Calculations on the SiH3CH3 adsorbate on a tetragonal WSi2(112) slab with Si termination and a pre-existing W adlayer of 18.5 atoms nm⁻² (1.24 nm² cell) with rev-vdW-DF2 (remark: this method missed its lab check on clean surfaces; an adsorbed state may be short-lived; it may split as it lands; the layer is metastable) yield an adsorption energy (negative if bound) of -2.83 eV.

Calculations on interstitial C near the interface of SiO2 on 4H-SiC(1-100) (5.7 Å into the amorphous SiO2 from interface 1, bonded to 1 O + 1 Si at charge +2, bonded to 1 O + 2 Si at charge -2, Fermi level at the VBM of 4H-SiC, against graphite) with DFT-r2SCAN (remark: one site in one model; includes a wider rearrangement of the stack; its depth differs with its charge; not checked against measurements) yield a formation energy (charge +2) of 4.11 eV.